Task: estimate the DFT-HSE06 result for the N_O–H_i center in ferroelectric orthorhombic HfO2 (most favourable atomic arrangement for each defect charge) (remark: its two charges lie on unlike sites or axes; not checked against measurements).
Answer: (2-/0) thermodynamic transition level above the valence band edge 4.59 eV, pressure coefficient of the (0/-2) transition level relative to the valence band maximum 12 meV/GPa and ∂(E_CBM − ε(0/-2))/∂P -3 meV/GPa

Q: What does DFT-r2SCAN give for an O atom (bonded to 3 In and 1 Zn; 2.96 Å from the defect) at interstitial H (charge -1; as H on metal; nearest metals Ga at 1.9 Å, In at 2.0 Å, Zn at 2.5 Å, In at 3.0 Å and In at 3.1 Å) in amorphous In-Ga-Zn oxide (In:Ga:Zn = 2:1:1) (remark: such values missed their lab check; a learned potential made the glass; usually not the lowest form at this charge)?
A: The ¹⁷O C_Q is 1.78 MHz and the EFG asymmetry parameter η is 0.59.

Task: estimate the HSE06 ΔSCF on r2SCAN geometries result for a Ga atom (neighbours O at 1.87, 1.88, 1.93, 1.98 and 2.02 Å; nearest metal Ga at 2.82 Å; 2.64 Å from the defect) at interstitial H (charge +1; as a hydroxyl; nearest metals Ga at 2.5 Å, Ga at 2.6 Å, Ga at 2.9 Å, Ga at 3.0 Å and Ga at 3.3 Å) in amorphous Ga2O3 (remark: not checked against measurements; a learned potential made the glass; without the cell's charged background, about 0.2 eV higher per unit of positive charge).
Answer: Ga 2p BE shift vs. mean Ga BE of the defect-free film 0.36 eV

Q: What does scalar-relativistic PBE0 give for an isolated neutral In–Ba atom pair (ΔE = E_pair − ΣE_atom, lowest electronic state identified) (remark: not checked against measurements)?
A: The energy relative to the separated atoms at R = 2.4 Å is 1.524 eV, the energy relative to the separated atoms at R = 2.6 Å is 0.197 eV and the energy relative to the separated atoms at R = 2.8 Å is -0.480 eV.

Task: estimate the ωB97M-V//ωB97X-D3(BJ) result for gaseous Sn(OtBu) (name: (tert-butoxo)tin).
Answer: Sn 5p contribution to the orbital from which the electron is removed in vertical ionisation 91 % and RMS radius of the orbital vacated by vertical ionization 1.9 Å

Task: estimate the transition-state theory on rev-vdW-DF2//r2SCAN+rVV10 result for the reaction Mg (adatom) + In (top layer) → Mg (top layer) + In (adatom) (an adatom's exchange into the top layer) on clean InAs(110) (1.57 nm² cell) (remark: not checked against measurements).
Answer: log10[k(400 °C)/s⁻¹] 6.0, log10[k(550 °C)/s⁻¹] 7.2 and log10[k(700 °C)/s⁻¹] 8.1

Task: estimate the RPBE//rev-vdW-DF2 result for the reaction Mo(N(CH3)2)2* → Mo(N(CH3)2)* + N(CH3)2* on Si-terminated hexagonal MoSi2(10-11) (remark: this method puts whole depositions too far uphill).
Answer: reaction energy at infinite separation of the adsorbed species -0.55 eV

Q: What does ωB97M-V//ωB97X-D3(BJ) give for the gas-phase dissociation InMe2(OAc)⁺ → InMe2 + OAc⁺ (rearranged) (remark: not checked against measurements)?
A: The fragmentation energy at 0 K is 3.62 eV.

Q: What does r2SCAN+rVV10 give for scandium-doped AlN, hexagonal BN-like polymorph with planarity enforced, 41.7% cation-site doping (on a wurtzite-phase (0001) template at 0% epitaxial strain, single quasirandom Al28Sc20N48 supercell)?
A: The mean Bader charge on Al atoms is 2.51 e, the mean Bader charge on Sc atoms is 1.85 e and the mean Bader charge on N atoms is -2.24 e.

Task: estimate the transition-state theory on r2SCAN+rVV10 result for the reaction PH3(g) → PH2* + H* (dissociative adsorption) at the two atoms of one dimer (bare Ge and bare Ge) on bare Si(001)-2×1 slab with Ge substituted for all Si in the three topmost layers (cell cross-section 2.36 nm² parallel to the surface) (remark: this method missed its lab check on barriers).
Answer: log10 of the rate constant in s⁻¹ from the adsorbed state at 800 °C 8.3 and log10 of the rate constant in s⁻¹ from the adsorbed state at 1000 °C 8.9

Task: estimate the B2GP-PLYP-D3(BJ)//ωB97X-D3(BJ) result for the gas-phase dissociative ionization e⁻ + TiCp2Me → TiCpMe + Cp⁺ + 2 e⁻ (remark: not checked against measurements).
Answer: 0 K thermochemical threshold energy 12.30 eV

Q: What does rev-vdW-DF2 give for HNEt2 adsorbed on bare Rh(111) (undissociated, 1.01 molecules/nm²) (remark: the same calculation in r2SCAN+rVV10 missed its lab check)?
A: The energy of adsorption, negative when adsorption is favorable is -1.45 eV.

Q: What does PBEsol on r2SCAN geometries give for Co_i in amorphous Al2O3 (charge q = +1, EF − E_VBM = Eg/2, mean of the per-cell minimum-energy sites) (remark: not checked against measurements; a learned potential made the glass)?
A: The E_sol vs. bulk Co is 2.19 eV and the dissolution energy with respect to a free Co atom is -3.63 eV.

Q: What does scalar-relativistic r2SCAN give for an isolated neutral Al–Ni atom pair (ΔE = E_pair − ΣE_atom, lowest electronic state identified) (remark: not checked against measurements)?
A: The energy relative to the separated atoms at R = 0.5 Å is 718.4 eV, the energy relative to the separated atoms at R = 0.6 Å is 412.7 eV, the energy relative to the separated atoms at R = 0.7 Å is 248.2 eV, the energy relative to the separated atoms at R = 0.8 Å is 147.1 eV, the energy relative to the separated atoms at R = 0.9 Å is 86.64 eV and the energy relative to the separated atoms at R = 1 Å is 51.37 eV.

Task: estimate the scalar-relativistic MP2 result for an isolated neutral K–Pb atom pair (ΔE = E_pair − ΣE_atom, lowest electronic state identified) (remark: not checked against measurements; lacks spin-orbit coupling, which matters here).
Answer: energy relative to the separated atoms at R = 2.8 Å -0.943 eV

Q: What does CCSD(T)//ωB97X-D3(BJ) give for the gas-phase electron–CHI collision process yielding the CH⁺ fragment ion, a neutral I atom and 2 free electrons (remark: a ground state's spin is unsure; spin-contaminated)?
A: The 0 K thermochemical threshold energy is 13.22 eV.